Task: estimate the SCAN result for C3Ta2V (C2/c, No. 15).
Answer: density of states within about 0.4 eV of the Fermi level 0.422 states/eV per atom